Computed values

When Cl on O's site next to Zr on Al's site in α-Al2O3 (R-3c) (charge +1, spin 1/2, about C1 symmetry, nucleus: Al with 6 O at 1.84 to 2.00 Å, 3.46 Å from the atom with the most spin) is calculated with DD-PBE0 on HSE06 geometries (remark: the isotropic part lacks core polarization), the isotropic ²⁷Al hyperfine coupling a is 20.7 MHz and the axial ²⁷Al hyperfine coupling b (A∥ = a + 2b) is 1.36 MHz.

We ran DD-PBE0 on HSE06 geometries on a substitutional Au impurity at the Al site in wurtzite AlN (P6₃mc) (charge 0, spin 1, about C1 symmetry, nucleus: Al with 4 N at 1.86 to 1.89 Å, 3.25 Å from the atom with the most spin) (remark: the isotropic part lacks core polarization) and found that its isotropic ²⁷Al hyperfine coupling a is -7.92 MHz and its axial ²⁷Al hyperfine coupling b (A∥ = a + 2b) is 0.26 MHz.